{"compound": "BaAg₆Si₂ (barium silver silicide)", "space_group": "P4/mmm", "method": "r2SCAN meta-GGA", "formation energy from the elements [eV per atom]": -0.12}
{"compound": "TlWBr₃Cl₃", "space_group": "Cm", "method": "r²SCAN+U+rVV10", "a-axis hole mass m_h,a [m_e]": 1.0, "hole eff. mass (b direction) [m_e]": 2.5, "hole effective mass perpendicular to the ab plane [m_e]": 3.2}
{"compound": "ordered Sr₀.₂₅Ca₀.₇₅F₂", "space_group": "Pm3̄m", "method": "r2SCAN meta-GGA", "calculated minimum vertical gap between the valence and conduction bands [eV]": 7.78}
{"compound": "LaNiRhSnAs", "space_group": "P4/nmm", "method": "r2SCAN meta-GGA", "plasma energy ħω_p [eV]": 4.41, "√⟨v_F²⟩ [×10⁵ m/s]": 5.00, "resistivity–mean free path product (ρλ) [×10⁻¹⁶ Ω m²]": 13.7, "ħω_p,min [eV]": 3.76, "max. plasma freq. [eV]": 4.70, "resistivity scaling figure of merit ρλ for the best axis [×10⁻¹⁶ Ω m²]": 12.4}
{"compound": "MnP₄O₁₁", "space_group": "P2₁/c", "method": "r²SCAN+U", "magnetic moment [μB per atom]": 0.00}
{"compound": "caesium tetraiodoferrate(III)", "space_group": "P2₁/c", "method": "r²SCAN+U+rVV10", "magnetic moment [μB per atom]": 0.00}
{"compound": "Tl₅Al₃Se₈ (thallium aluminum selenide)", "space_group": "P4̄2m", "method": "r²SCAN+rVV10", "calculated minimum vertical gap between the valence and conduction bands [eV]": 0.89, "calculated SOC-corrected band gap [eV]": 0.68}
{"compound": "HfNi9Si2", "space_group": "P4/mmm", "method": "r2SCAN meta-GGA", "Fermi-level density of states [per eV per atom]": 0.39}
{"compound": "K₂LiRhBr₆ (potassium lithium rhodium bromide)", "space_group": "P3̄m1", "method": "r²SCAN+rVV10", "calculated minimum vertical gap between the valence and conduction bands [eV]": 1.71}
{"compound": "C₂₂H₁₈CuLu₂N₂O₁₈", "space_group": "P1̄", "method": "r²SCAN+rVV10", "O 2p PDOS per atom integrated over occupied states": 4.7, "oxygen 2p band centre (filled states only, valence band top at zero) [eV]": -3.91}
{"compound": "La₂NiO₄ (lanthanum nickel oxide)", "space_group": "I4/mmm", "method": "r²SCAN+U", "mean Bader basin volume V_Bader of La [Å3]": 18.1, "mean Bader basin volume V_Bader of Ni [Å3]": 7.9, "mean Bader basin volume V_Bader of O [Å3]": 12.6}
{"compound": "La₅Ge₂P₂", "space_group": "Cmce", "method": "r²SCAN+rVV10", "small-sphere absorption in water over the 400–700 nm range [μm²/μm³]": 14, "small-sphere absorption in water over the 700–1350 nm range [μm²/μm³]": 7.9}
{"compound": "Mg₄RuIrSi₂ (magnesium ruthenium iridium silicide)", "space_group": "P6̄m2", "method": "r2SCAN meta-GGA", "reflectance dip wavelength [nm]": 620, "reflectance R(λ_dip) [%]": 46}
{"compound": "Ca₂Cu₃Zn₄ intermetallic", "space_group": "Fmmm", "method": "r2SCAN meta-GGA", "energy width ΔE of the hyperbolic window [eV]": 0.00, "mean imaginary part of the interband dielectric function from 800 to 2500 nm": 48}
{"compound": "CaFe₂O₂(AsO₄)₂", "space_group": "C2/m", "method": "r²SCAN+U", "Néel transition temperature [K]": 15, "magnetic transition temperature from mean-field theory (MFT) [K]": 113, "Curie-Weiss temperature θ_CW [K]": 99, "energy span of the magnon dispersion [meV]": 36, "highest magnon speed [km s⁻¹]": 0.81}
{"compound": "Co₂IrPt₃ intermetallic", "space_group": "Cmmm", "method": "r2SCAN meta-GGA", "Fermi-level density of states [per eV per atom]": 0.79}